| compound | system | method | remark | top-layer N Bader charge [e] |
|---|---|---|---|---|
| unpassivated clean InAs(110) surface | reaction N (adatom) + As (top layer) → N (top layer) + As (adatom) (incorporation of an adatom), in-plane supercell area 1.57 nm² | r2SCAN+rVV10 | includes a rearrangement of the surface | -1.44 |